Q: What does r2SCAN+rVV10 give for the reaction Hf(NMe2)4 → Hf(NMe2)3* + NMe2* (dissociative adsorption) on bare amorphous HfO2 (1.19 nm² cell) (remark: this method missed its lab check on barriers; a higher saddle may lie on the way; one patch of a glass that a learned potential made; the saddle covers only a later part of the step; the saddle covers only part of the step; the saddle may be that of another motion)?
A: The reverse barrier is 0.11 eV.

Q: What does ωB97X-D3(BJ) give for the gas-phase ligand-exchange reaction ScHCl2 + BH3 → ScH2Cl + BH2Cl?
A: The Sc-H distance (new bond in the first product) is 1.81 Å, the Sc-H Mayer bond order (new bond in the first product) is 0.96 and the Hirshfeld charge on the Sc in the first product is 0.72 e.

Task: estimate the r2SCAN on r2SCAN+rVV10 geometries result for reacted N2O (split into N2 (on Pt) and O (on Pt)) on bare Pt(111) surface (areal coverage of 0.94 per square nanometer) (remark: other products may be lower).
Answer: work function with the adsorbate 5.65 eV

Q: What does rev-vdW-DF2 give for the band of the skeletal bend at C bonded to three C and N (mixed with the rock of CH3 bonded to C; skeletal bend at Mo bonded to three N and Si; the higher in wavenumber of 2 such; one mode per cell) at the reacting site after the step Si-H* + Mo(NtBu)2(NMe2)2 → Si-Mo(NtBu)2(NMe2)* + HNMe2 on 2×1-reconstructed (100) face of silicon with one hydrogen atom chemisorbed on every dimer atom (supercell cross-section 1.2 nm²) (remark: not checked against measurements; the product may have lower forms)?
A: The infrared intensity (per cell, field normal to the surface) is 0.0 km/mol.

Task: estimate the PBE0-D3(BJ)//ωB97X-D3(BJ) result for the gas-phase dissociation Hf(NMe2)3(NSi2H6) → Hf(NMe2)3 + NSi2H6 (remark: not checked against measurements).
Answer: bond dissociation energy at 0 K 5.01 eV

Q: What does r2SCAN+rVV10 give for I41/amd TiO2 (anatase) as a freestanding (101) slab 6 cation layers thick (2×1 cell, bare, 2 Ga on Ti sites and 1 O vacancy per 39 Å² cell, dopants in the middle layers) (remark: not checked against measurements)?
A: The mean change on doping in the bond vectors of cation layer 1 (counted from the surface, mean of both faces) is 0.02 Å, the mean change on doping in the bond vectors of cation layer 2 (counted from the surface, mean of both faces) is 0.06 Å and the mean change on doping in the bond vectors of cation layer 3 (counted from the surface, mean of both faces) is 0.31 Å.

Task: estimate the r2SCAN ΔSCF on r2SCAN+rVV10 geometries result for a surface Ti atom (bonded to H and 9 Ti, and to Si of the adsorbate; 0.1 Å above the adsorbate-free surface's top heavy atom) beside the adsorbed product of the step SiH4 → SiH3* + H* on bare Ti(0001) surface (areal coverage of 0.84 per square nanometer) (remark: its lab check passed, but had no case like this; the product may have lower forms).
Answer: core-level Ti 2p3/2 binding energy (from the Fermi level, calibrated to one measured line) 453.59 eV, core-level Ti 2p3/2 binding-energy shift (relative to the substrate's own line) -0.14 eV, initial-state part of the Ti 2p3/2 shift (relative to the substrate's own line) -0.04 eV and final-state (screening) part of the Ti 2p3/2 shift (relative to the substrate's own line) -0.10 eV

Q: What does DFT-r2SCAN give for an O atom (bonded to 1 In and 3 Zn; 3.12 Å from the defect) at an O vacancy with one H 3.2 Å away (charge -1; as H on metal; the missing O was bonded to 4 Zn; the metals nearest to the vacant site are Zn at 1.5 Å, Zn at 1.6 Å, Zn at 2.0 Å, Zn at 2.7 Å and Zn at 3.2 Å) in non-crystalline In-Zn oxide of metal composition In:Zn = 1:3 (remark: such values missed their lab check; a learned potential made the glass; it may ionize in a larger cell; metals trap two of the electrons, and in HSE06 such forms are almost never as stable as charge +1)?
A: The quadrupole coupling C_Q of ¹⁷O is -3.37 MHz and the field-gradient asymmetry η is 0.30.

Task: estimate the r2SCAN on HSE06 geometries result for Ge on La's site next to Ge on La's site in hexagonal La2O3 (space group P-3m1) (charge -1, spin 1/2, about C1 symmetry, nucleus: Ge with 3 O at 1.93 to 1.97 Å, part of the defect, 4.18 Å from the atom with the most spin) (remark: this charge is never the stable one; the isotropic part lacks core polarization).
Answer: isotropic ⁷³Ge hyperfine coupling a 0.39 MHz and axial ⁷³Ge hyperfine coupling b (A∥ = a + 2b) -0.05 MHz

Q: What does HSE06 on r2SCAN geometries give for an O atom (bonded to 1 In, 1 Ga and 1 Zn; 3.58 Å from the defect) at an O vacancy holding one H (charge -1; as H on metal; the missing O was bonded to 2 In and 2 Zn; nearest metals In at 1.7 Å, In at 2.1 Å, Zn at 2.3 Å, Zn at 2.3 Å and In at 3.2 Å) in amorphous 4:2:3 indium-gallium-zinc oxide (remark: such values missed their lab check; a learned potential made the glass; metals trap two of the electrons, and in HSE06 such forms are almost never as stable as charge +1)?
A: The quadrupole coupling C_Q of ¹⁷O is 5.23 MHz.

Task: estimate the DFT-PBEsol result for an anatase TiO2 supercell of 16 formula units with 1 In and 1 Sb substituting for Ti (most stable of the configurations tested, unstressed, P1 space group, axes in the ideal anatase setting with a ≤ b) (remark: not checked against measurements).
Answer: lattice constant a 3.788 Å, lattice constant b 3.802 Å, lattice constant c 9.719 Å, volume per formula unit 34.99 Å³ and largest deviation of a cell angle from 90° 0.1 degrees

Task: estimate the DFT-r2SCAN result for N at a vacancy of Ni near Ni on Al's site in Ni2Al3 (space group P-3m1) (replacing one 1a Al atom).
Answer: distance from the N defect atom to the nearest Ni site of the perfect lattice 1.12 Å

Task: estimate the DFT-r2SCAN result for an O atom (bonded to 1 Ga and 3 Zn; 3.66 Å from the defect) at interstitial H (charge -1; as a hydroxyl; nearest metals Zn at 2.5 Å, Zn at 2.5 Å, Zn at 2.8 Å, Zn at 2.9 Å and Ga at 3.0 Å) in non-crystalline Ga-Zn oxide of metal composition Ga:Zn = 1:5 (remark: not checked against measurements; a learned potential made the glass; metals trap two of the electrons, and in HSE06 such forms are almost never as stable as charge +1; includes a lasting rearrangement of the glass; without the cell's charged background, about 0.2 eV higher per unit of positive charge; with the core hole its sign may differ).
Answer: initial-state O 1s binding-energy shift (relative to its element's mean in the defect-free film) 0.58 eV and initial-state O 1s binding-energy shift (relative to the same atom without the defect) 0.10 eV

Task: estimate the r2SCAN with HSE06 band edges result for Mo_Al in Al8SbAs7 (space group F-43m, #216) (ordered-alloy host, Wyckoff position 16e, coordinated by 3 As and 1 Sb (mean bond length 2.49 Å), elemental reservoirs) (remark: not checked against measurements).
Answer: formation energy with Fermi level in mid gap 2.83 eV and most stable charge with Fermi level in mid gap 1 e

Task: estimate the DFT-HSE06 result for Ag_Ga in CuAu-I ordered InGaAs2 (net magnetization 1 μB (q = -1), 0 μB (q = -2)) (remark: such values missed their lab check).
Answer: relaxation energy (charge -1, from the geometry of charge -2) 0.09 eV, Huang Rhys factor (charge -1, from the geometry of charge -2) 7.0, effective phonon energy (charge -1, along the -1/-2 configuration coordinate) 11 meV, relaxation energy (charge -2, from the geometry of charge -1) 0.09 eV, Huang Rhys factor (charge -2, from the geometry of charge -1) 7.3 and effective phonon energy (charge -2, along the -1/-2 configuration coordinate) 11 meV

Task: estimate the RPBE-D3//r2SCAN+rVV10 result for SiH2Cl2 on a β-Si3N4(10-10) substrate with NH2 and NH areal densities of 4.5 and 4.5 nm⁻², respectively (molecular adsorption, coverage 0.76 nm⁻²) (remark: not checked against measurements).
Answer: adsorption energy (negative if bound) -0.80 eV

Q: What does rev-vdW-DF2 give for CH3CH(CH3)OH* dissociation into CH3CH(CH3)O* + H* on the Ir(111) surface at an acac coverage of 3.1 nm⁻² (1.61 nm² cell, acac: acetylacetonate) (remark: the layer has a lower arrangement that the search missed; the search may have missed a lower arrangement of the layer)?
A: The O-H distance in the transition state (breaking bond) is 1.39 Å, the magnitude of the transition state's imaginary frequency (rigid slab) is 1333 cm-1, the net Bader charge on the adsorbate in the transition state is -0.13 e and the zero-point correction to the forward barrier is -0.20 eV.

Q: What does harmonic transition-state theory on RPBE//rev-vdW-DF2 give for AlCl3* dissociation to AlCl2* + Cl* on the Al/Ni termination of NiAl(110), Cp-precovered at 3.7 nm⁻² (cell cross-section 1.64 nm^2) (remark: an adsorbed state may be short-lived; the saddle has no imaginary mode on a rigid slab; may be too fast, as any rise to the separated fragments isn't counted)?
A: The log10 of the forward rate constant in s⁻¹ (200 °C) is -9.7, the log10 of the forward rate constant in s⁻¹ (300 °C) is -6.0 and the log10 of the forward rate constant in s⁻¹ (400 °C) is -3.3.

Task: estimate the DFT-r2SCAN result for an O atom (bonded to 3 Ga; 2.57 Å from the defect) at interstitial H (charge -1; as H on metal; nearest metals Ga at 1.6 Å, Ga at 2.0 Å, Ga at 2.5 Å, Ga at 3.1 Å and Zn at 3.4 Å) in non-crystalline Ga-Zn oxide of metal composition Ga:Zn = 2:1 (remark: not checked against measurements; a learned potential made the glass; usually not the lowest form at this charge; without the cell's charged background, about 0.2 eV higher per unit of positive charge; with the core hole its sign may differ).
Answer: initial-state O 1s binding-energy shift (relative to its element's mean in the defect-free film) 0.61 eV and initial-state O 1s binding-energy shift (relative to the same atom without the defect) -0.07 eV

Task: estimate the r2SCAN+rVV10 result for a short-circuited Ru(0001)/ZrO2(111)/Ru(0001) capacitor with a polar Pca2_1 film (6 cation planes thick, hcp Ru strained to fit the film, abrupt single-domain model, polarization counted from cubic fluorite, with 1/2 N added for each outermost cation at its top interface, at the top electrode) (remark: this method missed its lab check; includes any change in the interface's bonding).
Answer: change in the electron barrier on polarization switching (pointing away from the electrode minus toward it) -0.13 eV and effective screening length -0.016 Å

Task: estimate the r2SCAN ΔSCF on r2SCAN+rVV10 geometries result for a surface N atom (bonded to 3 Ti, and to Al of the adsorbate; level with the adsorbate-free surface's top heavy atom) beside the adsorbed product of the step N-H* + AlMe2(OiPr) → N-AlMe(OiPr)* + CH4 on TiN(111), with a full layer of NH in the places of the next N (coverage 1.08 per nm²) (remark: its lab check passed, but had no case like this; an idealized termination; the product may have lower forms).
Answer: core-level N 1s binding energy (from the Fermi level, calibrated to one measured line) 395.91 eV, core-level N 1s binding-energy shift (relative to the substrate's own line) -1.31 eV, initial-state part of the N 1s shift (relative to the substrate's own line) -1.43 eV and final-state (screening) part of the N 1s shift (relative to the substrate's own line) 0.12 eV

Task: estimate the DFT-HSE06 result for an O atom (bonded to 2 Si at 1.59 to 1.72 Å with an angle of 149°; 2.3 Å from the defect's centre; 1.4 Å into the amorphous SiO2 from the Si/SiO2 interface at the channel's lower face) at interstitial H (charge -1; 2.5 Å into the amorphous SiO2 from the SiO2/Hf0.5Zr0.5O2 interface nearest the channel's lower face) in a stack of (001) silicon with Hf0.5Zr0.5O2 over an interlayer of SiO2 (remark: one small model of the interface; atoms move off their sites).
Answer: intrinsic-atomic-orbital (IAO) charge of O (ground state) -0.93 e

Task: estimate the r2SCAN+rVV10 result for a C atom (in C5HF6O2; bonded to H and 2 C) of reacted hexafluoroacetylacetone (enol) (split into C5HF6O2 (on In) and H (on O)) on hydroxylated bixbyite In2O3(111), with 3.4 bridging OH per nm² (coverage 0.56 per nm²) (remark: other products may be lower).
Answer: bond length C-H 1.08 Å, shortest bond length C-C 1.39 Å, longest bond length C-C 1.40 Å and height above the adsorbate-free surface's top heavy atom 1.7 Å

Q: What does binary-encounter-Bethe (BEB) theory on G0W0 levels//ωB97X-D3(BJ) give for gaseous OsOF2 (name: difluorooxoosmium) (remark: not checked against measurements)?
A: The total electron-impact ionization cross section at 10 eV is 0.00367 Å², the total electron-impact ionization cross section at 12 eV is 0.354 Å², the total electron-impact ionization cross section at 15 eV is 0.889 Å², the total electron-impact ionization cross section at 20 eV is 2.47 Å², the total electron-impact ionization cross section at 30 eV is 5.16 Å² and the total electron-impact ionization cross section at 50 eV is 7.73 Å².